Computed values

RbCrCl3 (space group No. 63) by r2SCANh => largest atomic moment 3.43 μB, magnetisation 0.00 T, lead of parallel spins over the best other order -58 meV per magnetic atom
ScNi2Zn (space group No. 225) by r²SCAN => volume 13 Å³ per atom
As3POS5 (space group No. 1) by r2SCAN+D4 => formation energy -0.4 eV per atom
ScPt2Be3 (space group No. 191) by r²SCAN => volume 13 Å³ per atom
PbThF6 (space group No. 187) by r2SCAN+rVV10 => calculated band gap 4.4 eV
β-PtI2 (space group P21/c) by r2SCAN+rVV10 => calculated band gap 1.3 eV
GdLuS3 (space group No. 63) by r2SCAN+rVV10 => bulk modulus 86 GPa
HfCo6Ge6 (space group P6/mmm) by r²SCAN => formation energy -0.2 eV per atom